* pristine NiAl (110) facet, C atom (bonded to 2 H, N and C) of intact adsorbed HNEtMe, adsorption density 1.08 nm⁻²: r²SCAN ΔSCF on r²SCAN+rVV10 geometries (remark: not checked against measurements; the hole is probably overscreened in this small cell) core-level C 1s binding-energy shift (relative to C bonded to 2 H, N and C in gaseous HNEtMe, after adding the adsorbate-free surface's work function) -0.43 eV, final-state (screening) part of the C 1s shift (relative to C bonded to 2 H, N and C in gaseous HNEtMe, after adding the adsorbate-free surface's work function) -2.17 eV
* Al₃Sc (Pm3̄m), substrate-free layer, 1.18 nm thick, parallel to the (111) plane, slab of 5 atomic layers, ordered F adlayer (3.5 atoms/nm²) on the top surface, 300 K, transport along [12̄1]: RPBE on rescaled r²SCAN geometries (remark: not checked against measurements) width-normalised Sharvin conductance G_Sh/W 4.49 G₀/nm, ballistic conductance per unit cross-sectional area 0.291 ×10¹⁵ S/m², (G_bal/A)/(G_bal/A)_bulk 0.524, ratio of electrical conductivity to that of the bulk for a common constant relaxation time 0.215, ballistic conductance relative to the clean film along the same crystal direction 0.853
* a free-standing (001) film of 6 cation layers cut from polar orthorhombic (Pca21) HfO2, polar axis c, with 1 HF taken up on each face per 26 Å² cell, faces named by its polarization as cut: r²SCAN+rVV10 (remark: not checked against measurements; the film left that phase as it relaxed, and what it became depends on the search) excess stress per surface in the direction of the 5.01 Å cell edge (positive values tensile) -2.82 N/m, half the slab's total excess 2D stress perpendicular to the 5.01 Å lattice vector (tensile positive) 2.09 N/m, magnitude of the excess shear stress per face along the 5.01 Å cell edge 1.07 N/m
* otherwise H-covered Si(110), reaction Ge2H6(g) → GeH3* + GeH3* (dissociative adsorption) at two bonded surface atoms (bare Si and bare Si), 1.25 nm² cell: HSE06-D3(BJ)//r²SCAN+rVV10 (remark: not checked against measurements) binding energy before reaction (negative if bound) -0.69 eV, reaction energy relative to the separated reactants, product at the best site found -2.77 eV
* cobalt–antimony neutral-atom pair in isolation, lowest electronic state found, positive when Sb carries the partial positive charge: scalar-relativistic r²SCAN dipole at 0.7 Å internuclear separation 0.26 D, dipole at 0.8 Å internuclear separation -0.82 D, dipole at 0.9 Å internuclear separation -2.81 D, dipole at 1 Å internuclear separation -0.94 D, dipole at 1.1 Å internuclear separation -0.53 D, dipole at 1.2 Å internuclear separation -0.45 D
* water-induced Si–H scission in Si(OH)F₂-H under aqueous conditions, associative mechanism in pure water, 3 extra explicit H2O, alternative to the lowest-energy path found: DLPNO-CCSD(T)/CBS//B3LYP-D4 plus ωB97M-V/SMD solvation (remark: this method missed its lab check) Gibbs free energy of activation ΔG‡ at 25 °C for the greatest climb from the reactants or any previously reached minimum 87.4 kJ mol⁻¹
* reaction Mo((CH3)3CN)2(N(CH3)2)* → Mo((CH3)3CN)2* + N(CH3)2* on Mo(111): harmonic transition-state theory on optB88-vdW//rev-vdW-DF2 (remark: the same calculation in rev-vdW-DF2 missed its lab check on barriers) log10 of the forward rate constant in s⁻¹ at 200 °C 12.2, log10 of the forward rate constant in s⁻¹ at 300 °C 12.4, log10 of the forward rate constant in s⁻¹ at 400 °C 12.6, log10(k_rev/s⁻¹) at 300 °C, per site at unit coverages 5.1
* gaseous Hf(NMe2)2, name: bis(dimethylamido)hafnium: CCSD(T)//ωB97X-D3(BJ) (remark: not checked against measurements; more diffuse functions might bind the anion more; the ion is at best metastable) adiabatic EA -0.06 eV, negative-ion vertical detachment energy 0.07 eV
* hydroxylated anatase TiO₂(001) (4.7 terminal OH per nm²) with adsorbed SiI₄, adsorbed without dissociation, 0.78/nm²: r²SCAN+rVV10 (remark: the real surface's reconstruction is left out) distortion energy of the surface on adsorption 0.02 eV, adsorbate strain energy (distortion/interaction analysis) 0.01 eV, E_int between the deformed adsorbate and surface -0.71 eV, nonlocal dispersion contribution to the adsorption energy -0.44 eV, ΔE_ZPE on adsorption 0.01 eV, maximum harmonic frequency of the adsorbate 410 1/cm
* initially bare (111)-oriented bixbyite In₂O₃ after a surface uptake of 10.1 × 10¹⁴ H atoms/cm², removal of one surface atom as H2O(g), surface area of 1.78 nm² per cell: HSE06//r²SCAN+rVV10 (remark: not checked against measurements; a rebuilt layer, which a real surface needn't reach; an upper bound; electrons probably enter the slab's conduction band, so it's sensitive to the cell and method) E_rem, lowest value among the sites found, any ligands sourced from the surface 0.31 eV
* wurtzite AlN, germanium substituting for aluminum (Ge_Al), charge +1, atom: Al with 4 N at 1.87 to 1.92 Å, 3.1 Å from the defect: PBEsol ΔSCF on r²SCAN geometries (remark: such values missed their lab check, which had only other elements) ΔBE(Al 2p) vs. defect-free bulk 0.55 eV
* TiSi₂ (Fddd), C54 phase, b < a < c, (011)[011̄] shear, all other stress components relaxed: DFT-PBEsol τ_true at shear strain γ = 1.4% 1.95 GPa, τ_true at shear strain γ = 3.5% 4.79 GPa, τ_true at shear strain γ = 7% 9.16 GPa, τ_true at shear strain γ = 10.5% 13.3 GPa, τ_true at shear strain γ = 14% 17.2 GPa, τ_true at shear strain γ = 17.5% 20.0 GPa